Sr3Sn2O7 in I4/mmm by DFT (r2SCAN) => effective mass of electrons 0.35 mₑ
Ag3Bi3TiS8 in R-3m by DFT (r2SCAN) => effective mass of electrons 2.10 mₑ
Ca4Se3S in P4/mmm by r2SCAN+rVV10 => effective mass of electrons 0.41 mₑ
C2H5Li2NO6S in Pna21 by r2SCAN+rVV10 => effective mass of electrons 4.80 mₑ
Mg2Mn3O8 in R3m by r2SCAN+U => effective mass of electrons 1.50 mₑ
CuNb3O8 in P21/c by DFT (r2SCAN) => effective mass of electrons 5.20 mₑ
PbYCuS3 in Pnma by DFT (r2SCAN) => effective mass of electrons 0.82 mₑ
BaErCuSe3 in Cmcm by r2SCAN+rVV10 => effective mass of electrons 0.55 mₑ
Na3HoCl6 in P21/c by r2SCAN+rVV10 => effective mass of electrons 6.60 mₑ
KCr(SO4)2 in P-3 by r2SCAN+U => effective mass of electrons 49.00 mₑ
C7H5BrN2 in P21/c by r2SCAN+rVV10 => effective mass of electrons 4.20 mₑ
Nd2Mn3Sb4S12 in P-1 by DFT (r2SCAN) => effective mass of electrons 0.63 mₑ